| crystal | system | functional | remark | result |
|---|---|---|---|---|
| a shorted capacitor of wurtzite AlN (0001) between Pt(001) electrodes | 8 cation planes thick, fcc Pt strained to fit the film, abrupt single-domain model | r²SCAN+rVV10 | this method missed its lab check; includes any change in the interface's bonding | change in electron Schottky barrier height on polarization reversal (P away from minus toward the electrode) -0.17 eV; switching-induced shift of the electron injection barrier, extrapolated to a thick film (P away from minus toward the electrode) -0.17 eV; screening length λ_eff -0.006 Å |
| wurtzite-phase AlN (0001) layer between two grounded B-terminated ZrB2 (0001) contacts | t_FE = 8 cation layers, ZrB2 (AlB2 type) strained to match the FE, single domain, abrupt metal/FE interfaces | PBEsol with a finer k-mesh on r²SCAN+rVV10 geometries | the same calculation in r2SCAN+rVV10 missed its lab check; includes any change in the interface's bonding | change in electron Schottky barrier height on polarization reversal (P away from minus toward the electrode) -1.39 eV |
| a shorted capacitor of wurtzite GaN (0001) between N-ended TiN(111) electrodes | 8 cation planes thick, rock-salt TiN strained to fit the film, abrupt single-domain model | LDA on r²SCAN+rVV10 geometries | the same calculation in r2SCAN+rVV10 missed its lab check; the electrode is strained by up to 6.6%; an electrode reconstructed; sensitive to the k-mesh; includes any change in the interface's bonding | change in electron Schottky barrier height on polarization reversal (P away from minus toward the electrode) 0.12 eV |
| wurtzite ZnO(0001) capacitor with short-circuited Al(111) electrodes | 8 cation planes thick, fcc Al strained to fit the film, single domain | PBEsol on r²SCAN+rVV10 geometries | the same calculation in r2SCAN+rVV10 missed its lab check; an electrode reconstructed; an interface reacted; sensitive to the k-mesh; carriers spilled into the film in r2SCAN+rVV10, so barriers and fields reflect a pinned band edge, not the interface; includes any change in the interface's bonding | change in electron Schottky barrier height on polarization reversal (P away from minus toward the electrode) -0.01 eV |
| shorted metal/Al0.75Sc0.25N/metal structure ((0001)-oriented wurtzite film, Co(0001) electrodes) | hcp cobalt contacts strained to fit a film 8 cation layers thick, ordered alloy with the less common cation in zigzag chains, sharp interfaces, single polarization domain | RPBE on r²SCAN+rVV10 geometries | the same calculation in r2SCAN+rVV10 missed its lab check; an electrode reconstructed; includes any change in the interface's bonding | change in electron Schottky barrier height on polarization reversal (P away from minus toward the electrode) -0.28 eV |
| shorted thin-film capacitor of wurtzite-structured Al0.75Y0.25N(0001) with Nb-terminated NbN(111) as top and bottom electrodes | thickness = 8 cation planes, lower-concentration cation in ordered zigzag chains, misfit strain applied to the rock-salt NbN electrodes, abrupt interfaces and a single domain assumed | r²SCAN+rVV10 | this method missed its lab check; the electrode is strained by up to 7.4%; an electrode reconstructed; includes any change in the interface's bonding | change in electron Schottky barrier height on polarization reversal (P away from minus toward the electrode) -0.30 eV; switching-induced shift of the electron injection barrier, extrapolated to a thick film (P away from minus toward the electrode) -0.30 eV; screening length λ_eff -0.012 Å |
| shorted metal-ferroelectric-metal structure of Pca2_1 Hf0.5Zr0.5O2(111) with Ru(0001) as top and bottom electrodes | 6 cation planes thick, ordered alloy, hcp Ru strained to fit the film, abrupt single-domain model, polarization counted from cubic fluorite, with Al in place of all the outermost cations and 1/2 O removed for each outermost cation at its top interface, at the top electrode | TASK on r²SCAN+rVV10 geometries | the same calculation in r2SCAN+rVV10 missed its lab check; includes any change in the interface's bonding | change in electron Schottky barrier height on polarization reversal (P away from minus toward the electrode) 0.16 eV |
| (111)-oriented polar orthorhombic Hf0.5Zr0.5O2 (space group Pca2_1) between short-circuited tungsten-terminated WN(0001) electrodes | ferroelectric: ordered alloy, 6 cation layers, single domain, electrodes: NiAs-type WN strained to the ferroelectric, interfaces: abrupt, polarization reference: cubic fluorite | RPBE on r²SCAN+rVV10 geometries | the same calculation in r2SCAN+rVV10 missed its lab check; includes any change in the interface's bonding | change in electron Schottky barrier height on polarization reversal (P away from minus toward the electrode) -0.58 eV |
| wurtzite-phase AlN (0001) layer between two grounded N-terminated WN (0001) contacts | t_FE = 8 cation layers, WN (NiAs type) strained to match the FE, single domain, abrupt metal/FE interfaces | spin-polarized r²SCAN+rVV10 on geometries relaxed without spin | the same calculation in r2SCAN+rVV10 missed its lab check; an electrode reconstructed; sensitive to spin; includes any change in the interface's bonding | change in electron Schottky barrier height on polarization reversal (P away from minus toward the electrode) -0.25 eV |
| a shorted capacitor of tetragonal (P4mm) KNbO3 (001) between Rh(001) electrodes | 17 cation planes thick, ending in NbO2, fcc Rh strained to fit the film, abrupt single-domain model | TASK on r²SCAN+rVV10 geometries | the same calculation in r2SCAN+rVV10 missed its lab check; sensitive to the k-mesh; carriers spilled into the film in r2SCAN+rVV10, so barriers and fields reflect a pinned band edge, not the interface; includes any change in the interface's bonding | change in electron Schottky barrier height on polarization reversal (P away from minus toward the electrode) 0.79 eV |
| a shorted capacitor of tetragonal (P4mm) PbZr0.5Ti0.5O3 (001) between VO2-ended SrVO3(001) electrodes | 17 cation planes thick, ending in PbO, ordered alloy, cubic perovskite SrVO3 strained to fit the film, abrupt single-domain model | PBEsol with a finer k-mesh on r²SCAN+rVV10 geometries | the same calculation in r2SCAN+rVV10 missed its lab check; sensitive to spin; a band edge is near the Fermi level in r2SCAN+rVV10, so carriers may spill into the film; includes any change in the interface's bonding | change in electron Schottky barrier height on polarization reversal (P away from minus toward the electrode) 1.08 eV |
| shorted metal-ferroelectric-metal structure of Pca2_1 HfO2(001) with Re(0001) as top and bottom electrodes | 8 cation layers thick, hcp Re strained to match the film, abrupt interfaces, single domain, polarization relative to cubic fluorite | TASK on r²SCAN+rVV10 geometries | the same calculation in r2SCAN+rVV10 missed its lab check; the electrode is strained by up to 5.3%; includes any change in the interface's bonding | change in electron Schottky barrier height on polarization reversal (P away from minus toward the electrode) -1.17 eV |
| wurtzite-phase Al0.75Sc0.25N (0001) layer between two grounded Ti-terminated TiB2 (0001) contacts | thickness 8 cation layers, zigzag-chain ordering of the minority cation, TiB2 in the AlB2 structure strained to the film's in-plane lattice, single domain, abrupt interfaces | LDA on r²SCAN+rVV10 geometries | the same calculation in r2SCAN+rVV10 missed its lab check; the electrode is strained by up to 6.8%; includes any change in the interface's bonding | change in electron Schottky barrier height on polarization reversal (P away from minus toward the electrode) -0.36 eV |
| wurtzite Al0.67Sc0.33N(0001) capacitor with short-circuited Pt(111) electrodes | film: 6 cation layers, single domain, alloy ordering: zigzag minority-cation chains, electrodes: FCC Pt strained to film, interfaces: abrupt | LDA on r²SCAN+rVV10 geometries | the same calculation in r2SCAN+rVV10 missed its lab check; the film is so thin that its interfaces distort its middle; includes any change in the interface's bonding | change in electron Schottky barrier height on polarization reversal (P away from minus toward the electrode) -0.18 eV |
| shorted metal-ferroelectric-metal structure of Pca2_1 Hf0.5Zr0.5O2(001) with W(110) as top and bottom electrodes | 8 cation planes thick, ordered alloy, bcc W strained to fit the film, abrupt single-domain model, polarization counted from cubic fluorite, with Y in place of all the outermost cations and 1/2 O removed for each outermost cation at its top interface, at the top electrode | spin-polarized r²SCAN+rVV10 on geometries relaxed without spin | the same calculation in r2SCAN+rVV10 missed its lab check; includes any change in the interface's bonding | change in electron Schottky barrier height on polarization reversal (P away from minus toward the electrode) 1.61 eV |
| a shorted capacitor of tetragonal (P4mm) BaTiO3 (001) between SrO-ended SrRuO3(001) electrodes | 17 cation planes thick, ending in TiO2, cubic perovskite SrRuO3 strained to fit the film, abrupt single-domain model, with Hf in place of all the outermost cations at its top interface, at the bottom electrode | TASK on r²SCAN+rVV10 geometries | the same calculation in r2SCAN+rVV10 missed its lab check; includes any change in the interface's bonding | change in electron Schottky barrier height on polarization reversal (P away from minus toward the electrode) 0.89 eV |
| shorted metal-ferroelectric-metal structure of Pca2_1 Hf0.5Zr0.5O2(001) with Mo(110) as top and bottom electrodes | t_FE = 8 cation layers, cation-ordered, Mo (bcc) strained to the FE, abrupt interfaces, single domain, P referenced to Fm-3m fluorite | r²SCAN+rVV10 | this method missed its lab check; includes any change in the interface's bonding | change in electron Schottky barrier height on polarization reversal (P away from minus toward the electrode) 0.22 eV; switching-induced shift of the electron injection barrier, extrapolated to a thick film (P away from minus toward the electrode) 0.23 eV; screening length λ_eff 0.018 Å |
| tetragonal PbTiO3(001) film (space group P4mm) between two short-circuited RuO2-terminated SrRuO3(001) electrodes | thickness 17 cation planes, terminated by PbO, in-plane biaxial strain -3%, SrRuO3 in the cubic perovskite structure strained to match the ferroelectric, abrupt junctions, single-domain state | TASK on r²SCAN+rVV10 geometries | the same calculation in r2SCAN+rVV10 missed its lab check; sensitive to spin; carriers spilled into the film in r2SCAN+rVV10, so barriers and fields reflect a pinned band edge, not the interface; includes any change in the interface's bonding | change in electron Schottky barrier height on polarization reversal (P away from minus toward the electrode) 2.34 eV |
| wurtzite Al0.67Sc0.33N(0001) capacitor with short-circuited V(001) electrodes | 8 cation planes thick, ordered alloy with zigzag chains of the rarer cation, bcc V strained to fit the film, single domain | r²SCAN+rVV10 | this method missed its lab check; the electrode is strained by up to 5.4%; an interface reacted; a band edge is near the Fermi level in r2SCAN+rVV10, so carriers may spill into the film; includes any change in the interface's bonding | change in electron Schottky barrier height on polarization reversal (P away from minus toward the electrode) 0.82 eV; switching-induced shift of the electron injection barrier, extrapolated to a thick film (P away from minus toward the electrode) 0.88 eV; screening length λ_eff 0.036 Å |
| wurtzite Al0.67Sc0.33N(0001) capacitor with short-circuited W(110) electrodes | 6 cation layers thick, ordered alloy with zigzag minority-cation chains, bcc W strained to match the film, abrupt interfaces, single domain | PBEsol with a finer k-mesh on r²SCAN+rVV10 geometries | the same calculation in r2SCAN+rVV10 missed its lab check; the film is so thin that its interfaces distort its middle; includes any change in the interface's bonding | change in electron Schottky barrier height on polarization reversal (P away from minus toward the electrode) -0.56 eV |
| tetragonal P4mm BaTiO3(001) slab between two VN(001) contacts held at the same potential | 17 cation planes thick, ending in TiO2, rock-salt VN strained to fit the film, abrupt single-domain model | r²SCAN+rVV10 | this method missed its lab check; carriers spilled into the film in r2SCAN+rVV10, so barriers and fields reflect a pinned band edge, not the interface; includes any change in the interface's bonding | change in electron Schottky barrier height on polarization reversal (P away from minus toward the electrode) 0.10 eV; switching-induced shift of the electron injection barrier, extrapolated to a thick film (P away from minus toward the electrode) 0.11 eV; screening length λ_eff 0.014 Å |
| a shorted capacitor of wurtzite AlN (0001) between TiN(110) electrodes | 8 cation planes thick, rock-salt TiN strained to fit the film, abrupt single-domain model | PBEsol on r²SCAN+rVV10 geometries | the same calculation in r2SCAN+rVV10 missed its lab check; the electrode is strained by up to 6.0%; includes any change in the interface's bonding | change in electron Schottky barrier height on polarization reversal (P away from minus toward the electrode) 1.38 eV |
| shorted metal-ferroelectric-metal structure of Pca2_1 ZrO2(111) with Ru(0001) as top and bottom electrodes | 6 cation layers thick, hcp Ru strained to match the film, abrupt interfaces, single domain, polarization relative to cubic fluorite | LDA on r²SCAN+rVV10 geometries | the same calculation in r2SCAN+rVV10 missed its lab check; includes any change in the interface's bonding | change in electron Schottky barrier height on polarization reversal (P away from minus toward the electrode) -0.20 eV |
| a shorted capacitor of wurtzite AlN (0001) between Re(0001) electrodes | 8 cation planes thick, hcp Re strained to fit the film, abrupt single-domain model | PBEsol with a finer k-mesh on r²SCAN+rVV10 geometries | the same calculation in r2SCAN+rVV10 missed its lab check; includes any change in the interface's bonding | change in electron Schottky barrier height on polarization reversal (P away from minus toward the electrode) -0.29 eV |